First-principles data

| compound | symmetry | system | theory | remark | result |
|---|---|---|---|---|---|
| Pt$_{3}$Ag | Pm$\bar{3}$m, No. 221 | - | BLYP | doubtful | density of electronic states g(E) within roughly 0.2 eV on either side of the Fermi level 1.031 states/eV per atom |
| AuZn$_{3}$ | Pm$\bar{3}$m, No. 221 | in the AuCu$_{3}$ lattice | LDA (VWN) | - | average electron speed at the Fermi level 12.81 10⁵ m/s |